Calculated properties

r2SCAN meta-GGA gives F on O's site in amorphous InGaZnO4 of low density (5.53 g/cm³) (at an O site originally bonded to In at 2.13 Å, In at 2.16 Å, In at 2.22 Å, In at 2.34 Å) (remark: a learned potential made the glass; not checked against measurements; one site in one model) a Fermi level, counted upwards from the conduction band minimum, at which the ion takes two electrons and parts into a neutral O vacancy and a distant ion (charge +1) of 0.48 eV.